HfZrSi2O8 [I-4m2] / r2SCAN meta-GGA / electron density of states mass: 6.5 m_e / effective density of conduction states at 300 K: 4.2e+20 per cm³ / distance to the next conduction band: 0.50 eV / hole mass: 2.4 m_e / hole density of states mass: 3.5 m_e / effective density of valence states at 300 K: 1.6e+20 per cm³
orthorhombic Na3I2Br [Immm] / r2SCAN+rVV10 / quadrupole coupling size (Br): 16.6 MHz / highest NQR line (Br): 8.56 MHz
monoclinic CuAg4Cl7 [Cm] / r2SCAN+U+rVV10 / mean Bader basin volume (Ag): 18.1 Å³ / mean Bader basin volume (Cu): 10.7 Å³ / mean Bader basin volume (Cl): 23.6 Å³
monoclinic Rh2Mg3La4 [P2/m] / r2SCAN meta-GGA / mean Bader basin volume (La): 27.8 Å³ / mean Bader basin volume (Mg): 25.9 Å³ / mean Bader basin volume (Rh): 31.1 Å³